Calculated properties

| crystal | symmetry | system | theory | remark | result |
|---|---|---|---|---|---|
| amorphous Al<sub>2</sub>O<sub>3</sub> with an amorphous HfO<sub>2</sub> overlayer | - | Al atom (bonded to 4 O at 1.72 to 2.02 Å; 1.8 Å from the defect's centre; 1.6 Å into the amorphous Al2O3 from the interface) at an O vacancy (charge 0; 1.9 Å into the amorphous Al2O3 from the interface) in a stack | PBEsol ΔSCF on HSE06 geometries | atoms' shifts narrowly missed their lab check; one small model of the interface; the frozen core made Al's shifts 12% off in test molecules | core-level Al 2p binding-energy shift (relative to the mean line inside the amorphous Al2O3 without the defect) -1.03 eV; initial-state part of the Al 2p shift (relative to the mean line inside the amorphous Al2O3 without the defect) -0.45 eV; final-state (screening) part of the Al 2p shift (relative to the mean line inside the amorphous Al2O3 without the defect) -0.58 eV |
| copper | Fm-3m | isolated [100] nanowire with a diameter of 0.75 nm, made, 14 atoms per unit cell, T = 300 K, transport along the wire axis | PBEsol on rescaled r2SCAN geometries | not checked against measurements | ballistic conductance 6.72 G₀; ballistic conductance per cross-sectional area 1.17 ×10¹⁵ S/m²; ratio to the bulk's ballistic conductance per area 1.05; ratio to the bulk's conductivity (at the same constant relaxation time) 0.864 |
| Hf<sub>0.5</sub>Zr<sub>0.5</sub>O<sub>2</sub> (orthorhombic, (100) orientation) on Al<sub>2</sub>O<sub>3</sub> (amorphous) | - | Zr atom (bonded to 7 O at 2.04 to 2.29 Å; 6.4 Å into the orthorhombic Hf0.5Zr0.5O2 from the interface) in a stack | HSE06 ΔSCF | atoms' shifts narrowly missed their lab check; one small model of the interface; the alloy is an ordered stand-in | core-level Zr 3d binding-energy shift (relative to the mean line inside the orthorhombic Hf0.5Zr0.5O2) -0.10 eV |
| 4H-silicon carbide | - | Pb on the Si site, 4H, hex. Si lattice site, uncharged, 1E+20 defects/cc | HSE06 (partly with r2SCAN force constants) + T-matrix and Boltzmann transport | the same calculation in r2SCAN missed its lab check; from a small supercell, whose images affect the defect strongly | lattice thermal conductivity at 300 K (perpendicular to c) 148 W/(m K); lattice thermal conductivity at 300 K (along c) 129 W/(m K) |
| tungsten disilicide | I4/mmm | Mo on the Si site | r2SCAN | not checked against measurements; may not be converged with the cell's size | solution energy (against bulk Mo and bulk Si) 3.63 eV |
| single Cs adatom on a free-standing pristine 1H-WS<sub>2</sub> monolayer | - | at the relaxed adatom position | r2SCAN+rVV10 | this method missed its lab check | distance from the sheet's mid-plane 4.42 Å |
| amorphous In-Zn mixed oxide with a molar In-to-Zn ratio of 1:3 | - | O atom (bonded to 1 In and 3 Zn; 2.63 Å from the defect) at an O vacancy (charge 0; the missing O was bonded to 1 In and 3 Zn; nearest metals Zn at 1.7 Å, Zn at 1.9 Å, In at 2.2 Å, Zn at 2.4 Å and Zn at 3.1 Å) | r2SCAN | such values missed their lab check; a learned potential made the glass; it may ionize in a larger cell | quadrupole coupling C_Q of ¹⁷O 4.85 MHz; field-gradient asymmetry η 0.48 |
| free-standing (110)-oriented film of polar orthorhombic HfO<sub>2</sub> (Pmn21, 5 cation layers thick) | - | both surfaces with 2 × (2 F in place of one O) per 47 Å² cell each, indexed to a 3.4 Å × 5.1 Å × 3.8 Å cell | one-shot HSE06 on r2SCAN+rVV10 orbitals and geometries | this method missed its lab check; the k-mesh can miss a band edge | ionisation energy (from the bulk band edge, mean of both faces) 9.41 eV |